Crystal, Space group, Functional, Result
Th4BS3, Cmmm, "Meep, on r2SCAN", extinction ratio of the wire-grid polariser at a wavelength of 365 nm 14.0 dB; wire-grid polarizer transmittance at 365 nm 65 %
Ag2BaGeTe4, "I222, no. 23", HSE06, theoretical band gap E_g 0.11 eV